{"compound": "AuIn2(111)/single-layer h-BN junction", "method": "r²SCAN+rVV10", "work of adhesion W_adh for rigid separation [J m⁻²]": 0.270, "vertical separation dz at the interface [Å]": 3.368, "contact work function [eV]": 4.227, "E_vac(with sheet) − E_vac(without sheet) [eV]": -0.523}
{"compound": "PtBi2 contact on 4H-SiC(0001)", "method": "r2SCAN", "γ_int [J m⁻²]": 1.41}
{"compound": "CoIn/a-ZrO2 interface", "method": "r²SCAN with HSE06 band edges", "remark": "a learned potential made the glass; doubtful", "p-type barrier height [eV]": 3.89}
{"compound": "P42/mnm IrO2(110) on Pnma SrIn2O4(001)", "method": "r²SCAN+rVV10", "minimum interfacial distance [Å]": 1.90, "interface dipole potential [eV]": 1.68}
{"compound": "Ba2ZnSb2(010) covered by Zr3GeO8(001)", "method": "r²SCAN+rVV10 with HSE06 band edges", "valence band discontinuity ΔEv (positive if higher in the film) [eV]": -4.54, "conduction band discontinuity ΔEc (positive if higher in the film) [eV]": 0.56}
{"compound": "Pm-3m LuPd(110) on R-3m KPrTe2(10-14)", "method": "r²SCAN+rVV10 with HSE06 band edges", "remark": "this method failed a lab check: a barrier's change between two metals on one substrate; 4f levels left out", "n-type barrier height [eV]": 0.21, "p-type barrier height [eV]": 1.39}
{"compound": "TiS2/single-layer antimonene junction", "method": "r²SCAN+rVV10", "work of adhesion W_adh for rigid separation [J m⁻²]": 0.270, "vertical separation dz at the interface [Å]": 3.321, "contact work function [eV]": 5.938, "E_vac(with sheet) − E_vac(without sheet) [eV]": -0.836}
{"compound": "NiSi(001) covered by ferroelectric orthorhombic ZrO2(100)", "method": "r²SCAN+rVV10", "remark": "carriers leaked into the film; this method missed its lab check", "high-frequency relative permittivity ε∞ of the film normal to the interface": 4.91}
{"compound": "orthorhombic BiVO4(010) covered by TiGa3(112)", "method": "r²SCAN+rVV10", "remark": "this method failed a lab check: work of separation", "separation work [J m⁻²]": 1.27}
{"compound": "Mo0.75W0.25Se2/PtSe2 vdW heterojunction", "method": "r²SCAN+rVV10 with HSE06 band edges", "remark": "this method failed a lab check: barrier for holes", "valence band discontinuity ΔEv (positive if higher in the bottom layer) [eV]": -0.292}
{"compound": "Y2SiO5(001) (X2 oxyorthosilicate structure) with a CuPd(110) overlayer", "method": "r²SCAN+rVV10 with HSE06 band edges", "n-type barrier height [eV]": 3.82}
{"compound": "Mg2SiO4(100) covered by ErSb(100)", "method": "r²SCAN+rVV10", "remark": "this method failed a lab check: work of separation", "separation work [J m⁻²]": 0.81}